First-principles data

removal of one neutral fluorine atom from NiFCl⁺ in vacuum to leave NiCl⁺ / ωB97M-V//ωB97X-D3(BJ) (remark: not checked against measurements; a ground state's spin is unsure) / 0 K dissociation energy: 2.14 eV
F at the Σ7 (321)[-111] symmetric tilt grain boundary in fcc Rh, one solute atom per 0.81 nm² / r²SCAN (remark: only its sign was checked against measurements; the host has moments that may be an artifact) / change in Griffith work of interfacial separation per solute atom (Rice-Wang, negative if embrittling), solute at the energetically preferred site on either fracture surface: -2.89 eV / change in work of separation per unit area (solute at its most stable site on either fracture surface): -0.57 J/m^2
amorphous Si2N2O, one H2 molecule, at one cell's bottleneck, in a ring of 5 Si, 4 N and 1 O atoms, centred 1.87 Å from the nearest atom of the undisturbed glass, closest contact H to N 1.93 Å / r2SCAN on r2SCAN+rVV10 geometries (remark: not checked against measurements; a learned potential made the glass) / gas permeation barrier, taken as the maximum insertion energy along the easiest path through the glass with respect to the free gas: 1.77 eV / overall diffusion barrier along the optimal minimum-energy path (MEP) through the glass, referenced to the lowest-energy site: 1.76 eV
gas-phase EI fragmentation pathway GaBr₃(C₂H₄) + e⁻ → [GaBr₃]⁺ + C₂H₄ + 2e⁻ / B2GP-PLYP-D3(BJ)//ωB97X-D3(BJ) (remark: not checked against measurements) / thermodynamic threshold (T = 0 K): 10.77 eV